Compound	Space group	Case	Theory	Remark	Defect formation energy [eV]
ScPtZn	Cmcm, orthorhombic	Sc_Zn[0], 36-atom cell, chemical potentials of the pure elements	PBEsol	-	0.12
Mg3Zn2Sn	P4/mmm	neutral Mg-on-Sn antisite, 54-atom cell, from the pure elements	r2SCAN+rVV10	doubtful	0.13
ordered CsMg0.5Cd0.5Bi	P-4m2, tetragonal	V_Cs[0], 24-atom cell, chemical potentials of the pure elements	PET-OMAD-S (machine-learned potential)	-	1.44
SrPt4B	P6/mmm	neutral Pt vacancy (6-fold site), 36-atom cell, from the pure elements	PET-MAD-S 1.6 (machine-learned potential)	-	1.02
Sr3NiPtO6	R-3c, rhombohedral	F_i[0], 44-atom cell, chemical potentials of the pure elements	PBEsol	-	-1.75
PdNi3Ga3Al	R3, rhombohedral	C_i[0], 32-atom cell, chemical potentials of the pure elements	r2SCAN	-	2.89
TiPdNiAl	F-43m, cubic	Ti_Ni[0], 32-atom cell, chemical potentials of the pure elements	SCAN	doubtful: it includes the strain energy of another functional's geometry	1.04
Sr2Au2PAs	P-6m2	neutral Au vacancy (next to 3 P), 24-atom cell, from the pure elements	MACE-MPA-0 (machine-learned potential)	-	0.58
CaScCuS2Te	Cmcm, orthorhombic	Te_Cu[0], 36-atom cell, chemical potentials of the pure elements	PET-MAD-S 1.6+D3(BJ) (machine-learned potential)	doubtful: the cell, or its vacuum, may be too small for this result	4.02
TaMoCN	P3m1, trigonal	V_Mo[0] (site 2 of 2), 32-atom cell, chemical potentials of the pure elements	r2SCAN	-	3.43
Mg9InSn2	P4/mmm, tetragonal	In_Sn[0], 24-atom cell, chemical potentials of the pure elements	PET-MAD-S 1.6 (machine-learned potential)	-	0.12
CeAgAs₂	P4/nmm	neutral Ag-on-Ce antisite, 32-atom cell, chemical potentials of the pure elements	PET-OMat-S (machine-learned potential)	-	4.07